Simulation summary

F-decorated V_N near the interface between Si₃N₄ and the polar GaN surfaces, 1.2 Å into the amorphous Si3N4 from interface 1, the Ga face, (0001), of GaN against Si3N4 by HSE06 (remark: one site in one model; shallow levels aren't counted) => stable charge with the Fermi level at the VBM of GaN 2 e, stable charge with the Fermi level at the CBM of GaN 0.00 e
an N dangling bond (backed by three Ga) with added F near the interface of SiO2 on the polar faces of GaN, 1.0 Å into the GaN from interface 2, the N face, (000-1), of GaN against SiO2 by HSE06 (remark: one site in one model; shallow levels aren't counted; a lower structure may be missing; the passivant doesn't stay bonded at the defect; the defect moves or rebonds away from this site) => stable charge with the Fermi level at the VBM of GaN 0.00 e, stable charge with the Fermi level at the CBM of GaN -2 e
C on N's site with added H near the interface of Al2O3 on GaN(0001), 1.5 Å into the GaN from interface 1, the Ga face, (0001), of GaN against Al2O3 by r2SCAN (remark: one site in one model; shallow levels aren't counted; its depth differs with its charge) => stable charge with the Fermi level at the VBM of GaN 1 e, stable charge with the Fermi level at the CBM of GaN 0.00 e